Computed values

1. AlGa$_{2}$As$_{3}$ (space group Cmc2$_{1}$), (010) face, 3.5 Å thick film: PBEsol electron affinity 3.49 eV
2. NaLiAl2Se4 (space group C2221), (010) surface, 9.6 Å film: PBEsol+D3 electron affinity 3.27 eV